First-principles data

Ge$_3$S$_2$Te$_4$ in No. 156, at 1 GPa / LDA / volume 23.3 Å³ per atom
ZrTeS$_4$ in No. 10 / r2SCAN+D3(BJ) / hole mass (harmonic mean over directions) 0.215 m_e / shear modulus (Hill average) 23.57 GPa / Young's modulus (Hill average) 57.88 GPa / Poisson's ratio (Hill average) 0.228